Q: What does PBE+D3(BJ) give for 2H-tin disulfide (+3% biaxial strain parallel to (0001))?
A: The energy relative to the unstrained cell is 17.11 meV/atom and the mean in-plane stress, positive in tension is 3.895 GPa.

Q: What does MACE-MPA-0+D3(BJ) (machine-learned potential) give for SnGe4SiN8 (Pm) (-2.4% uniaxial strain along [100], other dimensions held)?
A: The energy relative to the unstrained cell is 4.622 meV/atom and the uniaxial stress, positive in tension is -4.745 GPa.

Task: estimate the PET-OMAD-S (machine-learned potential) result for TaVO₅ (tantalum vanadium oxide) (P2₁/m, monoclinic) (-1% biaxial strain parallel to (100)).
Answer: energy relative to the unstrained cell 3.168 meV/atom and mean in-plane stress, positive in tension -4.046 GPa

Q: What does SevenNet-l3i5 (machine-learned potential) give for GeSnSi₄N₈ (P1, triclinic) (+2.4% strain along [100], no Poisson relaxation)?
A: The energy relative to the unstrained cell is 7.701 meV/atom and the uniaxial stress, positive in tension is 9.154 GPa.

Q: What does GGA-PBE give for calcium hexaboride (Pm-3m, cubic) (+2.4% (110) biaxial strain, out-of-plane dimension fixed)?
A: The energy relative to the unstrained cell is 11.77 meV/atom and the mean in-plane stress, positive in tension is 7.628 GPa.

Task: estimate the GGA-PBEsol result for HfZrTi₂O₈ (hafnium zirconium titanium oxide) (P-4m2, tetragonal) (-0.8% biaxial strain parallel to (110)).
Answer: energy relative to the unstrained cell 1.098 meV/atom and mean in-plane stress, positive in tension -1.570 GPa

Task: estimate the MACE-MPA-0 (machine-learned potential) result for BaSrRu₂O₆ (barium strontium ruthenium oxide) (Imm2, orthorhombic) (+0.8% biaxial strain parallel to (001)).
Answer: energy relative to the unstrained cell 1.207 meV/atom and mean in-plane stress, positive in tension 1.841 GPa

Task: estimate the AM05 result for TaNbN₂ (tantalum niobium nitride) (Imm2, orthorhombic) (+1% uniaxial deformation along [001]).
Answer: energy relative to the unstrained cell 1.710 meV/atom and uniaxial stress, positive in tension 5.350 GPa

Q: What does rev-vdW-DF2 give for zirconia (P4₂/nmc, tetragonal) (-1.5% biaxial strain parallel to (001))?
A: The energy relative to the unstrained cell is 9.169 meV/atom and the mean in-plane stress, positive in tension is -8.658 GPa.

Q: What does r²SCAN give for Cd8Se3Te5 (Pm) (-2.4% uniaxial strain along [010])?
A: The energy relative to the unstrained cell is 2.702 meV/atom and the uniaxial stress, positive in tension is -1.028 GPa.

Q: What does MACE-MPA-0 (machine-learned potential) give for a sheet of Nb3SnSe2S6 (+3% biaxial strain in its plane)?
A: The energy relative to the unstrained cell is 12.27 meV/atom and the mean in-plane stress, positive in tension is 1.599 N/m.

Task: estimate the BKS (force field) result for SiO2 (C2/c) (-1.6% uniaxial strain along [001]).
Answer: energy relative to the unstrained cell 0.856 meV/atom and uniaxial stress, positive in tension -1.333 GPa